Crystal	Symmetry	Functional	Long-wavelength refractive index	ion-clamped dielectric constant	n at 589 nm	Optical absorption edge at 1 μm⁻¹ (direct transitions only) [eV]	Calculated absorption threshold measured from the band-gap energy [eV]	Optical absorption edge at 10 μm⁻¹ (direct transitions only) [eV]
cubic Zr3Ni3Bi4	#220	r2SCAN shifted to the HSE06 gap	5.71	32.6	4.63	0.89	0.27	1.06